With ωB97M-V/SMD//B3LYP-D4 with no outer waters, we obtain for the aqueous conversion of [Ti(C2H3O2)(OH)3(H2O)] (distorted octahedral, singlet, ligand bound by 2 carboxyl O) to [Ti(C2H3O2)(OH)3(H2O)2] (octahedral, singlet, ligand bound by 1 carboxyl O) (balanced by liquid water; ligand, in any protonation state: acetate) (remark: not checked against measurements) a ΔG°(25 °C) of 16.0 kJ mol⁻¹.

With RPBE//r2SCAN+rVV10, we obtain for the reaction H2(g) + Cl* → H* + HCl(g) (exchange with a surface group; the two bonds swap partners) at a surface Si atom on chlorine-covered silicon (001)-2×1 surface with a single subsurface carbon atom immediately under the reacting site (2.36 nm² cell) (remark: not checked against measurements) a ΔE_ads before reaction (negative if bound) of 0.01 eV, a net reaction energy including product desorption, from separated reactants to separated products of 0.39 eV, a ΔE_rxn from the separated reactants to the adsorbed products, prior to desorption of 0.42 eV and an energy of desorption of the gaseous product of -0.03 eV.

Calculations on Si substituting for Zr at the 180° domain wall on (100) in ferroelectric orthorhombic (Pca2_1) ZrO₂ (with the tetragonal pattern reversed and the polar layers in register, charge 0, defect at (0, 0, 0) of the non-polar parent's cell, one defect per 51 Å² of wall, wall moving with oxygen crossing the cation plane) with HSE06 on r2SCAN+rVV10 geometries (remark: not checked against measurements) yield an energy barrier for moving the defect-free domain wall over the same wall area of 0.079 eV.

With r2SCAN ΔSCF, we obtain for a Ga atom (with a share of the trapped electrons; neighbours O at 1.86, 1.89 and 1.97 Å; nearest metal Ga at 2.58 Å; 1.31 Å from the defect) at an O vacancy (charge 0; the missing O was bonded to 2 Ga and 1 Zn; nearest metals Ga at 1.3 Å, Ga at 1.3 Å, Zn at 3.0 Å, Zn at 3.0 Å and Zn at 3.5 Å) in amorphous In-Ga-Zn-O (In:Ga:Zn = 1:3:6) (remark: not checked against measurements; a learned potential made the glass; includes a lasting rearrangement of the glass) a core-electron binding energy shift ΔCEBE of Ga 2p from the Ga mean in the defect-free film of -0.49 eV.

Calculations on Ru on Nb's site in B-Nb2O5 in C2/c with HSE06 (remark: less sure for a partly filled d or f shell; the host's gap is unsure) yield a trap level Et − Ev (+1/0) of 1.28 eV, a donor ionization energy (+1/0) of 2.90 eV, an acceptor ionization energy (0/-1) of 2.33 eV, a trap depth Ec − Et (0/-1) of 1.84 eV, a trap level Et − Ev (-1/-2) of 2.94 eV and a trap depth Ec − Et (-1/-2) of 1.24 eV.

With r2SCAN, we obtain for La-doped wurtzite AlN with La on 25% of cation sites, confined to alternate (0001) planes (stress-free, Al36La12N48 cell) an ε11^S (static, ⊥ c) of 13.53 and a c-axis static dielectric constant, strain-clamped of 12.80.

With a collision-limit estimate on ωB97M-V//PBE0-D3(BJ), we obtain for the gas-phase reaction Co(CO)2(NO)(thf) → Co(CO)2(NO) + THF (thf: tetrahydrofuran) (remark: not checked against measurements; spin-contaminated) a log10 of an upper bound on the high-pressure rate constant in s⁻¹ at 200 °C of 10.6, a log10 of an upper bound on the high-pressure rate constant in s⁻¹ at 300 °C of 12.0 and a log10 of an upper bound on the high-pressure rate constant in s⁻¹ at 400 °C of 13.0.

Calculations on interstitially incorporated Cs in amorphous Si₃N₄ (charge +1, mean over cells) with HSE06 on r2SCAN geometries (remark: not checked against measurements; a learned potential made the glass; the guest binds to a flaw of the glass in some cells; a lower path may be missing) yield a migration energy barrier to a distance of 10 Å, referenced to the lowest site of 7.87 eV.